Calculated properties

Crystal & Symmetry & System & Method & Remark & Result \\
\hline
Co2 Si2 Zr1(100) & No. 139 & 7.4 Å thick & revPBE & - & density of states within about 0.2 eV of the Fermi level 1.001 states/eV per atom \\
Au1 Li1 Sn2(10-10) & No. 164 & 7.5 Å thick & rev-vdW-DF2 & - & density of states within about 0.2 eV of the Fermi level 0.347 states/eV per atom \\
NbPt2 & Immm & - & PBE & - & density of states within about 0.2 eV of the Fermi level 0.536 states/eV per atom; mean Fermi velocity 6.271 10⁵ m/s \\
CaPd2Ge2 & I4/mmm & (100) surface, 8.5 Å film & LDA & - & density of states within about 0.2 eV of the Fermi level 0.547 states/eV per atom \\
TaNbN & P4/nmm & (100) surface, 4.7 Å film & PBEsol & - & density of states within about 0.2 eV of the Fermi level 0.808 states/eV per atom \\
Ag1 Co3(100) & No. 59 & 4.1 Å thick & PBE & - & density of states within about 0.2 eV of the Fermi level 1.109 states/eV per atom; spin polarisation near the Fermi level -68.06 %; largest spin moment on one atom 1.823 μB \\
Hf1 Ni2 Sb1(10-10) & No. 194 & 11.0 Å thick & PBE & - & density of states within about 0.2 eV of the Fermi level 0.656 states/eV per atom \\
Al6 Cu1 Ir1 Mo1(100) & No. 107 & 6.0 Å thick & r²SCAN & - & density of states within about 0.2 eV of the Fermi level 0.537 states/eV per atom \\
Hf1 N3 Zr2(001) & No. 139 & 13.7 Å thick & PBE & - & density of states within about 0.2 eV of the Fermi level 0.335 states/eV per atom \\
Ir1 O2 & No. 136 & - & PBE & - & density of states within about 0.2 eV of the Fermi level 0.487 states/eV per atom \\
Au1 In1 & No. 123 & - & PBE & - & density of states within about 0.2 eV of the Fermi level 0.310 states/eV per atom; mean Fermi velocity 11.60 10⁵ m/s \\
Si1 Ti1(010) & No. 65 & 10.3 Å thick & PBEsol & - & density of states within about 0.2 eV of the Fermi level 0.735 states/eV per atom \\
Ag3 Au1 & - & (0001) slab, thickness ≈ 9 Å, Pt substituted for the outermost Ag & PBEsol & doubtful & density of states within about 0.2 eV of the Fermi level 0.423 states/eV per atom \\
Pt3Ni4 & C2/m & (100) surface, 5.3 Å film & r²SCAN & - & density of states within about 0.2 eV of the Fermi level 1.009 states/eV per atom; spin polarisation near the Fermi level -58.34 %; largest spin moment on one atom 1.067 μB \\
hexagonal close-packed Y(10-10) & - & 15.6 Å thick & PBEsol & - & density of states within about 0.2 eV of the Fermi level 1.924 states/eV per atom \\
Pt1 Te1(10-11) & No. 166 & 13.5 Å thick & PBE & - & density of states within about 0.2 eV of the Fermi level 0.549 states/eV per atom \\
Ag1 Co1(11-20) & No. 166 & 9.3 Å thick & PBEsol & - & density of states within about 0.2 eV of the Fermi level 1.139 states/eV per atom; spin polarisation near the Fermi level -69.91 %; largest spin moment on one atom 1.849 μB \\
Co1 Ni2 Si6(10-10) & No. 164 & 13.1 Å thick & vdW-DF & doubtful & density of states within about 0.2 eV of the Fermi level 0.279 states/eV per atom \\
WC-type NbN & P-6m2 & (11-20) surface, 5.9 Å film & vdW-DF & - & density of states within about 0.2 eV of the Fermi level 0.658 states/eV per atom \\
Be1 Cu1 Ir1 Li1(110) & No. 216 & 9.8 Å thick & PBEsol & - & density of states within about 0.2 eV of the Fermi level 0.333 states/eV per atom \\
WGeSi & I4mm & (100) surface, 8.1 Å film & PBE & - & density of states within about 0.2 eV of the Fermi level 0.551 states/eV per atom \\
yuanjiangite (AuSn) & - & - & r2SCAN+D3(BJ)-ATM & - & density of states within about 0.2 eV of the Fermi level 0.316 states/eV per atom; mean Fermi velocity 11.81 10⁵ m/s \\
Se2 V1 & No. 164 & 2D form, 1 monolayer & PBE+D3(BJ) & - & density of states within about 0.2 eV of the Fermi level 0.539 states/eV per atom; spin polarisation near the Fermi level -16.19 %; largest spin moment on one atom 0.554 μB \\
Ga1 Pt2 Sb1(100) & No. 31 & 7.6 Å thick & PBE & - & density of states within about 0.2 eV of the Fermi level 0.392 states/eV per atom \\
δ-Ni2Al3(0001) & - & 14.8 Å thick & LDA & doubtful & density of states within about 0.2 eV of the Fermi level 0.245 states/eV per atom \\
ordered TiSi0.5Ge0.5 & No. 12 & - & PBEsol & - & density of states within about 0.2 eV of the Fermi level 0.520 states/eV per atom \\
Fe1 Ni2(001) & No. 10 & 6.0 Å thick & PBEsol & - & density of states within about 0.2 eV of the Fermi level 1.017 states/eV per atom; spin polarisation near the Fermi level -69.55 %; largest spin moment on one atom 2.847 μB \\
Li & - & (110) film, about 11 Å thick & WC & - & density of states within about 0.2 eV of the Fermi level 0.524 states/eV per atom \\
Ge2 Hf1 Ni1(100) & No. 31 & 5.8 Å thick & PBE & - & density of states within about 0.2 eV of the Fermi level 0.575 states/eV per atom \\
HfWO4 & Cmmm & - & r²SCAN & - & density of states within about 0.2 eV of the Fermi level 0.758 states/eV per atom \\
rocksalt SnC(001) & - & 9.5 Å thick & PBE+SOC & doubtful & density of states within about 0.2 eV of the Fermi level 0.425 states/eV per atom \\
Al2 Ni1(001) & No. 71 & 12.0 Å thick & PBEsol & - & density of states within about 0.2 eV of the Fermi level 0.523 states/eV per atom \\